First-principles data

CaNiGe₂ in Cmcm, orthorhombic, r²SCAN geometry, c < a < b setting | HSE06 | G/A (ballistic) across (111) 0.571 ×10¹⁵ S/m²
anatase TiO₂ in I4₁/amd, tetragonal, Geᵢ migration, path: the lowest for long-range travel, charge +4 | HSE06 (remark: not checked against measurements) | ΔP_min, lowest principal value of the transition-state elastic dipole tensor less the orientational average of the ground-state one (P > 0 for expansion) -3.5 eV | ΔP_2 (ΔP_1 ≤ ΔP_2 ≤ ΔP_3), principal values of the saddle-point elastic dipole minus the orientation-averaged ground-state dipole, positive = expansive -1.9 eV | highest principal value of the activation elastic dipole tensor (saddle point minus orientation-averaged ground state, positive for expansion) 2.4 eV
amorphous In-Ga-Zn oxide (In:Ga:Zn = 1:3:2), O atom (neighbours Ga at 1.82 Å (which has 4 O), Ga at 1.83 Å (4 O), Zn at 2.11 Å (4 O)), defect-free, quenched sample 2, 1 eV broadening, energy scale calibrated to ZnO's measured peak | r²SCAN with a full core hole (remark: not checked against measurements; a learned potential made the glass) | O K-edge absorption cross section at the 1st of 4 peaks 1.07 Mb | σ_peak (O K-edge, 2nd of 4 peaks) 0.96 Mb | σ_peak (O K-edge XAS, peak 3 of 4) 0.56 Mb | absolute height of the 4th of 4 oxygen K-edge XAS peaks 0.38 Mb
amorphous InGaZnO4 of low density (5.24 g/cm³), O atom (neighbours Ga at 1.84 Å (which has 4 O), Zn at 1.90 Å (4 O), In at 2.09 Å (5 O); 3.32 Å from the defect) at an O vacancy holding one H (charge -1; as H on metal; the missing O was bonded to 1 In, 1 Ga and 1 Zn; nearest metals Zn at 1.5 Å, Ga at 1.9 Å, In at 2.2 Å, Zn at 2.7 Å and In at 3.1 Å) | HSE06 ΔSCF on r²SCAN geometries (remark: not checked against measurements; a learned potential made the glass; metals trap two of the electrons, and in HSE06 such forms are almost never as stable as charge +1; without the cell's charged background, about 0.2 eV higher per unit of positive charge) | O 1s core-level binding energy shift relative to the O average in the defect-free film 0.06 eV